Relaxed structures from a DFT study of these cases:
- C on Si's site with added F near the interface of SiO2 on the polar faces of 4H-SiC
- C on Si's site near the interface of SiO2 on the polar faces of 4H-SiC

They can include metastable forms and reference structures, such as a clean host or a free molecule. Learned potentials proposed many of the starting structures, and made any amorphous part.

A periodic cell (C92FH8O63Si119, charge +1), relaxed in r2SCAN:
283
Lattice="11.0972 0 0 -0.4268 11.089 0 -0.8096 0.6209 25.9901" pbc="T T T"
C 4.061 4.618 0.508
C 3.174 7.605 0.626
C 7.966 1.02 0.735
C 4.929 1.621 0.657
C 0.976 5.281 0.728
C 6.161 6.843 0.699
C 8.279 9.007 0.697
C 10.856 0.09 0.761
C 1.89 2.36 0.762
C 10.019 3.029 0.785
C 7.036 3.868 0.775
C 9.187 6.046 0.814
C 0.187 8.267 0.804
C 5.309 9.797 0.781
C 2.322 10.537 0.758
Si 3.627 2.881 1.238
Si 2.757 5.834 1.169
Si 6.599 2.154 1.343
Si 5.741 5.109 1.288
Si 7.857 7.301 1.346
Si 4.881 8.065 1.328
Si 1.9 8.796 1.34
Si 7.039 10.3 1.267
Si 1.464 0.638 1.377
Si 0.61 3.558 1.38
Si 8.742 4.295 1.384
Si -0.221 6.564 1.433
Si 9.987 9.478 1.372
Si 4.037 11.022 1.359
Si 9.639 1.342 1.491
C 2.756 5.821 3.129
C 6.601 2.127 3.235
C 3.625 2.875 3.169
C 5.734 5.089 3.195
C 7.881 7.297 3.234
C 4.884 8.049 3.217
C 1.912 8.78 3.234
C 7.041 10.288 3.193
C 4.042 11.011 3.242
C 1.477 0.642 3.262
C 9.61 1.363 3.33
C 0.626 3.585 3.263
C 8.742 4.333 3.261
C -0.215 6.549 3.291
C 10.007 9.497 3.261
Si 5.317 3.364 3.838
Si 2.348 4.103 3.82
Si 7.444 5.571 3.849
Si 4.454 6.318 3.819
Si 6.598 8.548 3.833
Si 6.178 0.404 3.857
Si 3.193 1.152 3.855
Si 0.22 1.869 3.915
Si 8.306 2.608 3.884
Si 10.452 4.82 3.886
Si 1.503 7.048 3.85
Si 9.586 7.78 3.886
Si 3.613 9.283 3.862
Si 0.628 9.999 3.88
Si 8.734 10.725 3.896
C 5.323 3.358 5.746
C 2.354 4.099 5.738
C 7.449 5.572 5.748
C 4.461 6.32 5.732
C 6.596 8.542 5.741
C 6.18 0.391 5.757
C 3.198 1.141 5.766
C 0.215 1.866 5.793
C 8.308 2.606 5.769
C 10.453 4.824 5.769
C 1.501 7.047 5.754
C 9.588 7.781 5.777
C 3.616 9.279 5.765
C 0.635 9.997 5.784
C 8.735 10.726 5.784
Si 1.496 0.637 6.404
Si 9.593 1.369 6.378
Si 6.596 2.113 6.369
Si 3.624 2.863 6.382
Si 0.65 3.599 6.372
Si 8.738 4.337 6.364
Si 5.737 5.09 6.357
Si 2.77 5.818 6.383
Si -0.211 6.554 6.369
Si 7.867 7.303 6.365
Si 4.89 8.045 6.365
Si 1.922 8.766 6.4
Si 10.023 9.503 6.401
Si 7.024 10.253 6.398
Si 4.053 10.996 6.397
C 8.742 4.337 8.245
C 1.5 0.635 8.302
C 9.597 1.367 8.253
C 6.592 2.105 8.255
C 3.627 2.848 8.287
C 0.656 3.595 8.252
C 5.731 5.095 8.255
C 2.767 5.814 8.292
C -0.209 6.56 8.251
C 7.856 7.313 8.257
C 4.89 8.046 8.272
C 1.934 8.759 8.31
C 10.032 9.506 8.294
C 7.026 10.257 8.303
C 4.059 10.983 8.313
Si 10.051 3.083 8.841
Si 7.006 3.836 8.82
Si 9.163 6.095 8.825
Si 7.894 0.908 8.902
Si 4.901 1.618 8.942
Si 1.922 2.369 8.921
Si 4.036 4.569 8.909
Si 1.047 5.314 8.894
Si 6.142 6.827 8.885
Si 3.223 7.527 8.948
Si 0.223 8.272 8.915
Si 8.316 9.028 8.909
Si 2.354 10.488 8.933
Si -0.646 11.24 8.908
Si 5.329 9.74 8.95
C 10.059 3.081 10.705
C 6.996 3.834 10.667
C 9.136 6.119 10.676
C 7.917 0.951 10.807
C 1.917 2.376 10.833
C 4.033 4.557 10.818
C 1.008 5.298 10.798
C 6.083 6.848 10.822
C 0.253 8.264 10.82
C 8.328 9.038 10.808
C 2.364 10.482 10.832
C -0.647 11.252 10.806
C 4.907 1.595 10.884
C 3.277 7.456 10.897
C 5.407 9.718 10.899
Si 8.739 4.342 11.098
Si 1.49 0.645 11.419
Si 9.614 1.423 11.449
Si 5.768 5.038 11.363
Si 2.695 5.75 11.417
Si -0.269 6.542 11.401
Si 7.86 7.309 11.403
Si 10.052 9.519 11.405
Si 7.1 10.339 11.427
Si 6.624 2.154 11.451
Si 3.609 2.854 11.501
Si 0.599 3.587 11.452
Si 1.976 8.757 11.465
Si 4.051 10.941 11.515
C 4.611 7.394 11.706
C 5.545 8.45 11.728
C 8.746 4.328 12.823
C 5.849 5.013 13.205
C 1.476 0.669 13.278
C 2.705 5.806 13.306
C -0.292 6.527 13.306
C 7.897 7.24 13.276
C 10.02 9.544 13.276
C 7.06 10.365 13.303
C 9.598 1.458 13.43
C 6.628 2.177 13.389
C 0.555 3.61 13.406
C 1.923 8.788 13.36
C 4.02 11.002 13.447
C 3.578 2.924 13.473
Si 4.491 6.169 13.61
Si 7.638 5.416 13.794
Si 6.731 8.615 13.764
Si 8.364 2.874 13.89
Si 10.194 4.782 13.86
Si 1.413 7.047 13.909
Si 9.593 7.802 13.871
Si 0.596 10.051 13.915
Si 8.755 10.802 13.948
Si 6.193 0.455 13.985
Si 3.144 1.179 13.981
Si 0.223 1.875 14.002
Si 5.35 3.398 13.966
Si 2.212 4.18 14.06
F 4.84 8.491 14.201
Si 3.395 9.44 14.27
C 8.711 4.4 15.152
O 4.748 6.242 15.28
H 1.271 7.103 15.351
O 6.984 8.609 15.435
O 9.517 7.945 15.495
O 6.071 0.433 15.59
O 2.935 1.033 15.607
O 5.5 3.709 15.574
O 0.623 10.238 15.557
O 8.743 10.534 15.57
O 0.423 1.687 15.663
O 1.927 4.528 15.657
O 3.144 9.169 15.841
Si 8.436 9.015 16.1
H 8.682 4.445 16.237
Si 1.504 0.567 16.252
Si 5.157 5.081 16.384
H 10.376 1.81 17.114
Si 2.352 5.218 17.078
O 2.357 6.84 17.087
Si 6.213 0.744 17.159
Si 2.985 8.323 17.247
O 7.421 1.795 17.33
O 3.869 4.741 17.297
O 6.238 5.471 17.521
O 4.845 1.413 17.726
O 8.641 8.966 17.673
O 1.638 0.44 17.846
O 4.49 8.209 17.807
O 6.08 10.395 17.853
O 9.987 1.555 17.961
O 1.499 4.657 18.323
O 2.025 9.12 18.258
Si 8.578 2.184 18.396
O 8.695 3.811 18.484
O 8.926 6.524 18.688
Si 5.536 9.097 18.664
Si 8.337 8.017 18.942
Si 1.432 10.415 19.033
Si 4.549 2.266 19.081
Si 5.85 5.118 19.112
O 6.722 8.09 19.098
O 2.993 2.682 19.212
O 5.502 3.542 19.186
Si 8.667 5.111 19.458
Si 1.88 3.765 19.64
H 4.773 5.959 19.621
O 0.009 10.142 19.716
O 8.14 1.497 19.794
O 7.167 5.278 20.044
O 4.777 9.65 19.96
O 0.518 3.062 20.165
O 2.466 10.816 20.229
O 4.964 1.274 20.283
O 9.019 8.639 20.25
O 9.747 4.893 20.633
Si 4.036 10.881 20.682
O 2.441 4.693 20.871
Si 10.037 9.734 20.855
Si 8.646 1.217 21.302
Si -0.528 3.648 21.276
O 9.182 11.005 21.367
O 9.537 2.507 21.726
O 1.051 6.739 21.746
O -0.281 9.036 22.09
O 7.332 1.018 22.24
Si 1.653 5.288 22.168
O 4.516 10.753 22.219
O 0.403 4.264 22.472
Si 0.177 7.652 22.762
Si 5.628 11.561 23.093
O 9.965 6.785 23.204
O 2.529 5.541 23.506
O 5.236 1.582 23.897
O 8.843 4.443 24.102
O 1.127 7.929 24.051
O 4.058 3.69 24.216
O 9.781 2.014 24.314
O 5.083 5.965 24.317
O 3.936 8.156 24.267
O 6.68 8.226 24.28
O 2.407 10.103 24.338
O 8.712 10.357 24.334
O 6.166 10.633 24.286
O 0.005 11.204 24.335
O 2.615 1.565 24.372
Si 9.598 5.862 24.472
Si 3.667 5.173 24.605
Si 4.056 2.203 24.769
Si 5.324 7.491 24.819
Si 2.443 8.545 24.764
Si 7.317 9.653 24.83
Si 1.503 11.296 24.904
Si 9.639 11.605 24.884
Si 8.813 3.102 25.044
O 7.467 2.111 25.329
O -0.085 5.649 25.287
O 8.556 6.748 25.356
H 1.001 2.991 25.657
H 6.258 4.476 25.67
H -0.64 8.84 25.698
H 4.468 10.429 25.678

A periodic cell (C92FH8O63Si119, charge -3), relaxed in r2SCAN:
283
Lattice="11.0972 0 0 -0.4268 11.089 0 -0.8096 0.6209 25.9901" pbc="T T T"
C 4.06 4.633 0.486
C 4.93 1.632 0.625
C 3.169 7.622 0.61
C 10.848 0.106 0.741
C 7.959 1.039 0.713
C 1.883 2.379 0.737
C 0.97 5.297 0.71
C 6.158 6.858 0.678
C 8.274 9.022 0.68
C 2.315 10.556 0.736
C 10.013 3.049 0.762
C 7.032 3.886 0.755
C 9.181 6.061 0.797
C 0.181 8.283 0.778
C 5.303 9.812 0.756
Si 3.623 2.896 1.222
Si 2.751 5.85 1.163
Si 6.596 2.172 1.335
Si 5.739 5.125 1.284
Si 7.853 7.316 1.34
Si 4.877 8.082 1.319
Si 1.892 8.813 1.331
Si 7.031 10.318 1.258
Si 4.033 11.039 1.346
Si 1.456 0.658 1.365
Si 0.604 3.575 1.373
Si 8.736 4.313 1.381
Si -0.227 6.58 1.423
Si 9.982 9.493 1.363
Si 9.63 1.362 1.479
C 3.62 2.896 3.135
C 2.748 5.839 3.102
C 1.465 0.664 3.233
C 6.595 2.147 3.211
C 0.617 3.604 3.241
C 8.735 4.35 3.244
C 5.729 5.106 3.172
C 7.876 7.313 3.211
C 4.878 8.067 3.188
C 1.902 8.8 3.207
C 10.001 9.515 3.233
C 7.036 10.309 3.165
C 4.034 11.033 3.213
C 9.602 1.386 3.305
C -0.224 6.566 3.268
Si 3.181 1.177 3.841
Si 5.309 3.38 3.835
Si 2.34 4.12 3.813
Si 7.438 5.589 3.849
Si 4.448 6.336 3.814
Si 1.494 7.067 3.845
Si 6.592 8.566 3.824
Si 6.171 0.426 3.85
Si 0.209 1.891 3.914
Si 8.297 2.627 3.887
Si 10.444 4.839 3.888
Si 9.582 7.8 3.882
Si 3.606 9.301 3.851
Si 0.618 10.022 3.872
Si 8.732 10.748 3.885
C 6.172 0.411 5.726
C 3.178 1.174 5.721
C 5.313 3.37 5.722
C 2.343 4.118 5.709
C 7.441 5.59 5.727
C 4.454 6.337 5.699
C 1.491 7.067 5.728
C 6.594 8.561 5.702
C 3.608 9.298 5.723
C 8.739 10.754 5.747
C 0.201 1.893 5.777
C 8.296 2.626 5.757
C 10.442 4.845 5.756
C 9.586 7.803 5.752
C 0.622 10.025 5.753
Si 1.485 0.664 6.403
Si 9.58 1.391 6.395
Si 6.584 2.126 6.388
Si 3.613 2.884 6.388
Si 0.642 3.624 6.382
Si 8.725 4.357 6.38
Si 5.725 5.102 6.358
Si 2.764 5.836 6.377
Si -0.218 6.575 6.38
Si 7.862 7.326 6.362
Si 4.888 8.066 6.363
Si 1.913 8.796 6.384
Si 10.014 9.528 6.404
Si 7.033 10.272 6.377
Si 4.025 11.026 6.37
C 0.647 3.626 8.245
C 8.727 4.359 8.244
C 5.72 5.102 8.219
C 2.76 5.833 8.25
C -0.218 6.579 8.245
C 7.856 7.33 8.219
C 4.896 8.082 8.226
C 7.054 10.274 8.222
C 4.009 11.028 8.218
C 1.481 0.665 8.28
C 9.577 1.391 8.253
C 6.581 2.116 8.258
C 3.617 2.874 8.27
C 1.915 8.791 8.254
C 10.021 9.527 8.28
Si 9.144 6.123 8.844
Si 7.861 0.893 8.946
Si 1.916 2.396 8.926
Si 10.04 3.108 8.857
Si 6.982 3.854 8.852
Si 4.029 4.597 8.921
Si 1.057 5.346 8.919
Si 6.141 6.837 8.876
Si 3.217 7.564 8.893
Si 0.22 8.298 8.912
Si 8.287 9.042 8.904
Si 5.335 9.854 8.902
Si 2.349 10.512 8.909
Si -0.661 11.266 8.912
Si 4.89 1.62 8.966
C 5.443 10.272 10.586
C 10.063 3.125 10.708
C 6.976 3.853 10.692
C 9.104 6.154 10.691
C 6.033 6.795 10.743
C 7.952 0.969 10.847
C 1.902 2.402 10.826
C 4.015 4.594 10.813
C 1.043 5.341 10.812
C 3.292 7.483 10.758
C 0.258 8.288 10.797
C 8.289 9.046 10.797
C 2.361 10.514 10.796
C -0.651 11.273 10.794
C 4.852 1.719 10.886
Si 8.714 4.37 11.11
Si 1.495 0.657 11.409
Si 6.614 2.165 11.443
Si 5.73 5.097 11.433
Si -0.267 6.566 11.399
C 4.709 7.301 11.432
Si 7.758 7.333 11.433
Si 2.026 8.766 11.443
Si 10.029 9.53 11.39
Si 7.021 10.324 11.436
Si 9.625 1.456 11.458
Si 3.588 2.925 11.509
Si 0.61 3.633 11.454
Si 2.791 5.847 11.477
Si 4.07 11.03 11.457
F 5.017 8.532 11.974
C 8.741 4.348 12.834
C 10.025 9.557 13.249
C 1.491 0.673 13.268
C 5.825 5.074 13.319
C -0.291 6.539 13.297
C 1.932 8.787 13.331
C 9.609 1.462 13.429
C 6.633 2.169 13.369
C 0.573 3.628 13.412
C 2.755 5.86 13.359
C 7.861 7.29 13.357
C 7.025 10.268 13.375
C 4.034 10.978 13.416
C 3.58 2.931 13.473
Si 7.627 5.441 13.818
Si 9.591 7.82 13.848
Si 8.362 2.878 13.872
Si 10.201 4.796 13.85
Si 4.541 6.356 13.928
Si 1.429 7.067 13.899
Si 0.635 10.03 13.871
Si 8.74 10.786 13.921
Si 6.176 0.422 13.96
Si 3.188 1.143 13.954
Si 0.243 1.877 13.996
Si 5.361 3.394 13.964
Si 2.253 4.214 14.049
Si 6.616 8.53 14.192
Si 3.586 9.213 14.239
C 4.923 8.058 14.294
C 8.736 4.396 15.154
H 1.266 7.112 15.353
O 9.688 7.993 15.487
O 0.6 10.232 15.521
O 6.067 0.475 15.595
O 2.963 1.032 15.597
O 5.553 3.414 15.624
O 4.53 5.777 15.551
O 8.873 10.597 15.572
O 0.45 1.674 15.674
O 1.968 4.455 15.685
O 7.199 8.641 15.775
O 3.002 9.188 15.851
Si 1.544 0.527 16.204
H 8.726 4.428 16.24
Si 8.697 9.09 16.169
Si 5.122 4.683 16.524
H 10.402 1.735 17.042
Si 6.208 0.827 17.134
Si 2.436 5.092 17.098
O 2.501 6.708 17.169
Si 3.01 8.262 17.171
O 7.444 1.853 17.336
O 3.845 4.368 17.497
O 6.231 5.135 17.633
O 4.885 1.546 17.77
O 4.521 8.252 17.766
O 8.991 9.039 17.752
O 1.266 11.432 17.815
O 10.033 1.579 17.929
O 6.066 10.509 17.904
O 1.494 4.572 18.339
O 2.01 8.96 18.269
Si 8.627 2.194 18.369
O 8.753 3.812 18.55
Si 5.593 9.118 18.577
O 8.978 6.534 18.712
O 6.84 8.147 18.928
Si 8.452 8.062 18.91
Si 1.471 10.3 18.976
Si 4.53 2.239 19.189
Si 5.846 5.037 19.229
O 2.951 2.557 19.38
Si 8.687 5.132 19.48
O 5.426 3.513 19.57
Si 1.859 3.706 19.658
H 4.824 5.992 19.652
O 0.049 10.114 19.724
O 8.195 1.48 19.769
O 4.902 9.541 19.982
O 7.199 5.286 20.098
O 0.483 3.038 20.214
O 2.522 10.66 20.193
O 4.984 1.147 20.293
O 9.028 8.63 20.31
O 9.757 4.928 20.68
Si 4.082 10.743 20.655
O 2.412 4.663 20.888
Si 10.069 9.738 20.853
Si 8.658 1.21 21.28
Si -0.554 3.655 21.302
O 9.232 11.025 21.372
O 9.488 2.528 21.748
O 1.043 6.729 21.753
O -0.254 9.054 22.108
O 7.33 0.974 22.201
Si 1.636 5.272 22.173
O 4.532 10.651 22.219
O 0.382 4.262 22.508
Si 0.18 7.657 22.76
Si 5.616 11.531 23.052
O 9.953 6.807 23.196
O 2.522 5.531 23.505
O 5.205 1.57 23.819
O 1.132 7.922 24.049
O 8.833 4.457 24.078
O 4.088 3.702 24.199
O 2.613 1.581 24.348
O 9.768 2.03 24.305
O 5.076 5.989 24.289
O 3.929 8.177 24.251
O 6.666 8.253 24.255
O 2.384 10.114 24.315
O 8.709 10.372 24.316
O 6.17 10.666 24.288
O -0.002 11.235 24.313
Si 9.585 5.875 24.459
Si 3.672 5.18 24.599
Si 4.064 2.208 24.739
Si 5.317 7.512 24.807
Si 2.438 8.561 24.76
Si 7.313 9.673 24.824
Si 1.496 11.316 24.891
Si 9.632 11.622 24.875
Si 8.799 3.121 25.032
O 7.443 2.145 25.3
O -0.097 5.667 25.267
O 8.533 6.753 25.334
H 0.99 3.013 25.632
H 6.258 4.496 25.651
H -0.649 8.855 25.674
H 4.462 10.445 25.654

A periodic cell (C92FH8O63Si119, charge -3), relaxed in r2SCAN:
283
Lattice="11.0972 0 0 -0.4268 11.089 0 -0.8096 0.6209 25.9901" pbc="T T T"
C 4.059 4.636 0.483
C 4.93 1.636 0.624
C 3.169 7.626 0.608
C 10.848 0.112 0.741
C 7.96 1.042 0.712
C 1.882 2.383 0.736
C 0.97 5.3 0.707
C 6.157 6.862 0.675
C 8.273 9.027 0.679
C 2.315 10.561 0.737
C 10.013 3.052 0.761
C 7.033 3.889 0.752
C 9.181 6.065 0.793
C 0.181 8.288 0.777
C 5.302 9.817 0.756
Si 3.622 2.898 1.221
Si 2.752 5.853 1.16
Si 6.596 2.175 1.333
Si 5.739 5.128 1.28
Si 7.853 7.32 1.338
Si 4.877 8.087 1.317
Si 1.892 8.818 1.33
Si 7.031 10.322 1.258
Si 4.033 11.043 1.348
Si 1.457 0.663 1.367
Si 0.604 3.579 1.373
Si 8.736 4.316 1.378
Si -0.226 6.584 1.419
Si 9.982 9.499 1.362
Si 9.63 1.366 1.481
C 3.618 2.898 3.135
C 2.75 5.842 3.1
C 1.465 0.671 3.236
C 6.596 2.149 3.208
C 0.616 3.61 3.241
C 8.737 4.354 3.24
C 5.729 5.108 3.167
C 7.878 7.318 3.207
C 4.878 8.072 3.187
C 1.903 8.806 3.207
C 9.999 9.523 3.231
C 7.035 10.313 3.165
C 4.034 11.037 3.215
C 9.601 1.389 3.308
C -0.22 6.57 3.261
Si 3.183 1.179 3.847
Si 5.309 3.38 3.828
Si 2.34 4.124 3.813
Si 7.44 5.593 3.844
Si 4.45 6.34 3.809
Si 1.497 7.072 3.842
Si 6.593 8.57 3.822
Si 6.171 0.428 3.852
Si 0.207 1.897 3.915
Si 8.296 2.633 3.886
Si 10.444 4.845 3.887
Si 9.588 7.805 3.874
Si 3.607 9.306 3.853
Si 0.616 10.028 3.87
Si 8.727 10.751 3.889
C 6.17 0.414 5.731
C 3.18 1.175 5.735
C 5.311 3.367 5.709
C 2.342 4.123 5.71
C 7.444 5.595 5.718
C 4.457 6.339 5.691
C 1.497 7.074 5.723
C 9.599 7.811 5.736
C 6.596 8.564 5.7
C 3.61 9.302 5.729
C 0.619 10.036 5.748
C 0.196 1.902 5.779
C 8.294 2.633 5.757
C 10.442 4.853 5.756
C 8.727 10.757 5.757
Si 5.726 5.097 6.342
Si 7.88 7.334 6.345
Si 1.479 0.673 6.401
Si 9.574 1.397 6.393
Si 6.582 2.133 6.386
Si 3.614 2.893 6.388
Si 0.639 3.635 6.386
Si 8.724 4.367 6.383
Si 2.771 5.844 6.373
Si -0.211 6.584 6.378
Si 4.893 8.06 6.362
Si 1.908 8.805 6.38
Si 10.011 9.532 6.401
Si 7.017 10.271 6.388
Si 4.032 11.025 6.384
C 8.728 4.365 8.247
C 5.718 5.081 8.182
C 2.77 5.846 8.247
C -0.204 6.59 8.239
C 7.895 7.348 8.179
C 4.911 8.045 8.226
C 1.905 8.812 8.243
C 1.473 0.682 8.275
C 9.568 1.395 8.256
C 6.58 2.12 8.255
C 3.613 2.888 8.275
C 0.645 3.641 8.254
C 10.012 9.541 8.275
C 7.015 10.272 8.256
C 4.026 11.022 8.256
Si 7.858 0.895 8.927
Si 1.911 2.411 8.927
Si 10.035 3.116 8.861
Si 6.986 3.866 8.864
Si 4.051 4.623 8.913
Si 1.075 5.369 8.916
Si 9.159 6.128 8.855
Si 6.227 6.774 8.877
Si 3.208 7.585 8.878
Si 0.209 8.311 8.917
Si 8.286 9.034 8.904
Si 5.301 9.764 8.893
Si 2.326 10.532 8.918
Si -0.668 11.271 8.912
Si 4.878 1.643 8.958
C 6.515 6.501 10.568
C 10.06 3.095 10.715
C 7.007 3.75 10.708
C 9.266 6.111 10.696
C 3.213 7.707 10.733
C 7.846 0.833 10.833
C 1.909 2.43 10.823
C 4.074 4.635 10.817
C 1.136 5.387 10.817
C 0.203 8.327 10.799
C 8.279 9.017 10.796
C 5.19 9.744 10.752
C 2.286 10.565 10.793
C -0.679 11.281 10.793
C 4.856 1.637 10.874
Si 8.735 4.36 11.107
Si 1.459 0.698 11.411
Si 9.564 1.409 11.449
Si 6.596 2.099 11.449
Si 5.835 5.075 11.385
Si -0.192 6.581 11.404
Si 7.905 7.249 11.392
C 4.306 8.618 11.382
Si 9.995 9.54 11.39
Si 3.615 2.923 11.49
Si 0.63 3.657 11.453
Si 2.869 5.945 11.455
Si 1.941 8.845 11.466
Si 6.934 10.168 11.472
Si 3.982 10.925 11.531
F 5.184 7.74 11.991
C 8.741 4.354 12.834
C 1.471 0.696 13.273
C 5.821 5.112 13.322
C -0.264 6.546 13.306
C 1.878 8.814 13.349
C 10.002 9.572 13.251
C 9.584 1.46 13.422
C 6.625 2.163 13.374
C 0.583 3.65 13.408
C 2.822 5.912 13.362
C 7.89 7.284 13.353
C 6.994 10.248 13.387
C 4.007 10.997 13.449
C 3.587 2.944 13.453
Si 10.205 4.809 13.846
Si 7.638 5.454 13.821
Si 8.355 2.884 13.869
Si 5.362 3.41 13.95
Si 1.44 7.09 13.913
Si 9.606 7.824 13.852
Si 0.602 10.052 13.887
Si 8.718 10.782 13.923
Si 6.154 0.424 13.977
Si 3.167 1.17 13.963
Si 0.226 1.897 13.991
Si 2.278 4.24 14.021
Si 4.571 6.366 14.091
Si 6.625 8.516 14.195
Si 3.56 9.225 14.192
C 4.916 8.093 14.309
C 8.742 4.393 15.155
H 1.297 7.094 15.367
O 9.718 8.006 15.492
O 0.57 10.266 15.534
O 6.066 0.473 15.612
O 2.938 1.07 15.605
O 5.538 3.407 15.615
O 8.838 10.593 15.575
O 0.425 1.703 15.675
O 2.021 4.474 15.664
O 4.611 5.81 15.66
O 7.213 8.598 15.778
O 2.97 9.17 15.829
Si 1.521 0.557 16.213
H 8.736 4.422 16.242
Si 8.701 9.079 16.172
Si 5.146 4.635 16.579
H 10.39 1.747 17.037
Si 6.207 0.832 17.149
Si 2.444 5.086 17.104
O 2.511 6.7 17.185
Si 2.995 8.268 17.158
O 7.442 1.861 17.344
O 3.843 4.345 17.519
O 6.255 5.055 17.69
O 4.891 1.57 17.783
O 4.507 8.27 17.757
O 8.987 9.033 17.757
O 1.256 11.447 17.822
O 10.03 1.578 17.926
O 6.058 10.517 17.925
O 1.487 4.549 18.324
O 1.991 8.963 18.258
Si 8.629 2.193 18.377
O 8.761 3.808 18.572
Si 5.58 9.117 18.581
O 8.96 6.53 18.728
O 6.827 8.143 18.925
Si 8.44 8.062 18.916
Si 1.457 10.301 18.972
Si 4.518 2.23 19.214
Si 5.852 5.011 19.284
O 2.937 2.539 19.391
Si 8.69 5.128 19.501
O 5.395 3.504 19.642
Si 1.848 3.695 19.655
H 4.842 5.993 19.669
O 0.034 10.117 19.719
O 8.195 1.471 19.771
O 4.889 9.52 19.991
O 7.209 5.263 20.143
O 0.473 3.03 20.215
O 2.509 10.644 20.195
O 4.974 1.123 20.298
O 9.012 8.636 20.315
O 9.77 4.935 20.692
Si 4.068 10.722 20.663
O 2.403 4.662 20.877
Si 10.061 9.738 20.854
Si 8.652 1.207 21.285
Si -0.555 3.652 21.31
O 9.231 11.026 21.382
O 9.478 2.531 21.75
O 1.042 6.725 21.751
O -0.254 9.051 22.102
O 7.321 0.97 22.2
Si 1.636 5.269 22.169
O 4.524 10.638 22.226
O 0.388 4.253 22.512
Si 0.181 7.656 22.757
Si 5.608 11.525 23.052
O 9.954 6.807 23.194
O 2.528 5.529 23.497
O 5.199 1.567 23.816
O 1.134 7.923 24.044
O 8.833 4.459 24.077
O 4.094 3.704 24.199
O 3.929 8.181 24.249
O 2.61 1.587 24.349
O 9.769 2.033 24.303
O 5.076 5.994 24.286
O 6.667 8.257 24.254
O 2.382 10.118 24.315
O 8.707 10.377 24.316
O 6.167 10.668 24.291
O -0.003 11.237 24.314
Si 9.586 5.877 24.457
Si 3.674 5.182 24.596
Si 4.062 2.21 24.739
Si 5.316 7.516 24.806
Si 2.438 8.564 24.759
Si 7.312 9.676 24.824
Si 1.495 11.32 24.892
Si 9.632 11.626 24.876
Si 8.799 3.123 25.032
O 7.444 2.146 25.299
O -0.096 5.668 25.263
O 8.535 6.757 25.331
H 0.988 3.017 25.632
H 6.259 4.497 25.648
H -0.649 8.864 25.672
H 4.461 10.452 25.655
